Calculated properties

CuCo<sub>5</sub> in P-62m was studied in DFT (PBEsol), where its cell length a equals 4.262 Å and its cell length c equals 4.002 Å.
Within DFT (PBEsol), IrTiO<sub>4</sub> in Cmmm is found to have a cell length a of 6.404 Å, a unit-cell edge length b of 6.441 Å, a cell length c of 3.058 Å, a theoretical density of 8.006 g/cm3, an average nearest-neighbor distance ⟨d<sub>NN</sub>⟩ of 1.968 Å and a minimum distance between any two atoms of 1.966 Å.